Simulation summary

We ran r2SCAN+rVV10 on substoichiometric antipolar Pbca Hf0.75Zr0.25O2 missing 6.25% of its oxygen atoms, with the vacancies uncompensated (stress-free, one quasi-random Hf24Zr8O60 cell) and found that its mean Bader charge on Hf atoms is 2.67 e, its mean Bader charge on Zr atoms is 2.24 e and its mean Bader charge on O atoms is -1.37 e.